DFT results

Task: estimate the r2SCAN+rVV10 result for 4H-SiC(000-1), with one H on each top C atom, after replacing 12.2 H per nm² by F (0.98 nm² cell) (remark: a rebuilt layer, which a real surface needn't reach; on the hexagonally stacked one of this polytype's two terraces; this method missed its lab check on level shifts).
Answer: vacuum-referenced VBM of the slab's upper half -7.25 eV and vacuum-referenced CBM projected on the upper half of the slab -5.51 eV

Q: What does r2SCAN+rVV10 give for HCl-covered Ge(110):H (one H atop each top-layer Ge atom, 2.2 adsorbed HCl per nm²) (in-plane supercell area: 1.36 nm2) (remark: a rebuilt layer, which a real surface needn't reach; this method missed its lab check on level shifts)?
A: The vacuum-referenced VBM of the slab's upper half is -5.03 eV and the vacuum-referenced CBM projected on the upper half of the slab is -3.90 eV.